Q: What does DFT-PBE give for the (010) surface of NbWMo (Fmm2) (11.3 Å film) (remark: doubtful: it includes the strain energy of another functional's geometry)?
A: The surface energy is 2.8 J m-2.

Q: What does PET-MAD-S 1.6 (machine-learned potential) give for the (100) LaCu<sub>2</sub>Si<sub>2</sub> surface (I4/mmm) (6.2 Å thick film)?
A: The surface energy is 1.4 J m-2.

Task: estimate the DFT-PBE result for the (11-20) beta-KBiS<sub>2</sub> surface (4.2 Å thick film).
Answer: surface energy 0.2 J m-2

Task: estimate the PBE+D3(BJ) result for the (010) surface of LiC (Immm) (21.7 Å film) (remark: doubtful: it includes the strain energy of another functional's geometry).
Answer: surface energy 1.1 J m-2

Q: What does MACE-MPA-0+D3(BJ) (machine-learned potential) give for the (010) ordered GaP<sub>0.8</sub>As<sub>0.2</sub> surface (Cm) (5.9 Å thick film)?
A: The surface energy is 1.0 J m-2.

Q: What does DFT-PBEsol give for the (010) HfTa<sub>2</sub>Nb<sub>2</sub>C<sub>5</sub> surface (Imm2) (6.7 Å thick film)?
A: The surface energy is 1.8 J m-2.

Task: estimate the optB86b-vdW result for the (001) surface of FeS (Pnma) (5.6 Å film) (remark: doubtful: it includes the strain energy of another functional's geometry).
Answer: surface energy 0.7 J m-2

Q: What does WC give for the (001) ordered Zr<sub>0.5</sub>Ti<sub>0.5</sub>O<sub>2</sub> surface (P2/c) (10.2 Å thick film) (remark: doubtful: it includes the strain energy of another functional's geometry)?
A: The surface energy is 1.1 J m-2.

Q: What does PET-OMat-S (machine-learned potential) give for the (010) orthorhombic CsPbBr<sub>3</sub> surface (4.5 Å thick film)?
A: The surface energy is 0.1 J m-2.

Q: What does SevenNet-0 (machine-learned potential) give for the (10-10) surface of PdCrSb2 (P-3m1) (7.1 Å film)?
A: The surface energy is 0.6 J m-2.

Q: What does DFT-PBE give for the (11-20) ordered Ga<sub>0.25</sub>Al<sub>0.75</sub>Sb surface (R3m) (11.0 Å thick film)?
A: The surface energy is 0.5 J m-2.

Q: What does DFT-PBE give for the (11-20) surface of K2HCl (R-3m) (6.4 Å film)?
A: The surface energy is 0.3 J m-2.

Q: What does DFT-PBE give for the (001) C54-TiSi<sub>2</sub> surface (4.3 Å thick film)?
A: The surface energy is 1.8 J m-2.

Q: What does DFT-PBEsol give for the (010) ordered In<sub>0.4</sub>Ga<sub>0.2</sub>Al<sub>0.4</sub>As surface (Cm) (8.3 Å thick film)?
A: The surface energy is 0.6 J m-2.

Task: estimate the DFT-PBE result for the (110) surface of Fe2CoPd (P4/mmm) (5.8 Å film).
Answer: surface energy 2.0 J m-2

Q: What does PET-MAD-S 1.6 (machine-learned potential) give for the (0001) beta-Sn<sub>3</sub>N<sub>4</sub> surface (P6<sub>3</sub>/m) (6.9 Å thick film)?
A: The surface energy is 1.7 J m-2.

Measurements on Cu (Fm-3m) find a mean surface energy of 1.72 J/m² (polycrystal).
Task: estimate the DFT-PBEsol result for the (001) fcc Cu surface (14.3 Å thick film).
Answer: surface energy 1.8 J m-2

Q: What does SevenNet-0 (machine-learned potential) give for the (110) half-Heusler ZrCoBi surface (10.9 Å thick film)?
A: The surface energy is 1.1 J m-2.

Task: estimate the DFT (LDA) result for the (11-20) surface of MgZnO2 (R-3m) (5.9 Å film).
Answer: surface energy 2.1 J m-2

Q: What does PET-OMat-S (machine-learned potential) give for the (0001) facet of gray antimony (Sb) (7.4 Å thick film)?
A: The surface energy is 0.2 J m-2.

Q: What does DFT-PBEsol give for the (010) surface of GaAlB2N4 (Cm) (7.1 Å film)?
A: The surface energy is 1.4 J m-2.

Task: estimate the DFT-PBE result for the (11-20) Co<sub>2</sub>NiSi<sub>6</sub> surface (P-3m1) (5.7 Å thick film).
Answer: surface energy 1.6 J m-2

When Pd (fcc, Fm-3m) is measured, the mean surface energy is 2.1 J/m².
Task: estimate the PW91 result for the (111) surface of Pd (Fm-3m) (13.7 Å film) (remark: doubtful: it includes the strain energy of another functional's geometry).
Answer: surface energy 1.3 J m-2

Q: What does DFT-r2SCAN give for the (100) AuSn<sub>2</sub> surface (Pbca) (10.4 Å thick film)?
A: The surface energy is 0.6 J m-2.